At the BEEF-vdW level, the (101) facet of Sr-Zn compound Sr4Zn in #87 (d_slab = 7.5 Å) (remark: doubtful: it includes the strain energy of another functional's geometry) shows a surface energy γ of 0.50 J m⁻².
According to DFT-PBEsol, the (100) surface of BaIrGe in P4/nmm (10.5 Å film) has a surface energy γ of 0.83 J m⁻².
According to AM05, the Si_i (q = 0) defect in FeB-type hafnium monosilicide in #62 (32-atom host supercell, Si-rich regime) (remark: doubtful: it includes the strain energy of another functional's geometry) has an energy of formation of 3.98 eV.
According to hybrid DFT (HSE06), nickel tin telluride (Ni6SnTe2) in #107 has a calculated E_gap of 0.00 eV.
At the DFT-PBEsol level, the V_In (q = 0) defect (11-fold site) in Zr-Ir-In compound ZrIrIn5 in #123 (28-atom simulation cell) shows a density of states N(E) averaged over approximately EF ± 0.4 eV of 0.404 states/eV per atom.
According to GW (G0W0@r²SCAN), rutile GeO2 in P42/mnm has a calculated maximum bandgap in the neighbourhood of the Fermi energy of 4.272 eV and a calculated energy separation between the highest filled and lowest empty states of 4.272 eV. Experiment gives it a band gap of 4.68 eV (rutile).
At the DFT-PBEsol level, a neutral Li interstitial in Ga5BAs6 in Cm (72-atom cell, from the pure elements) (remark: doubtful) shows an energy of formation of -0.08 eV.
At the hybrid DFT (HSE06) level, calcium lead telluride (CaPb4Te5) in #87 shows an a of 10.28 Å, a lattice constant c of 6.491 Å, a ρ_calc of 7.302 g cm⁻³, a mean nearest-neighbor separation of 3.228 Å and an average distance between Te and its 6 nearest neighbours of 3.248 Å.